Simulation summary

With r2SCAN, we obtain for a Zn atom (bonded to 4 O; to 5 O without the defect; 2.33 Å from the defect) at an O vacancy holding two H (charge +2; as one H on metal and a hydroxyl; the missing O was bonded to 2 In and 2 Zn; nearest metals In at 1.9 Å, In at 2.1 Å, Zn at 2.4 Å, Zn at 3.1 Å and Ga at 3.6 Å) in amorphous InGaZnO4 with a low mass density of 5.53 g cm⁻³ (remark: not checked against measurements; a learned potential made the glass; without the cell's charged background, about 0.2 eV higher per unit of positive charge; with the core hole its sign may differ) an initial-state Zn 1s core-level binding energy shift relative to the Zn average in the defect-free film of 0.32 eV and an initial-state chemical shift of the Zn 1s XPS binding energy from the same atom's defect-free value of 0.58 eV.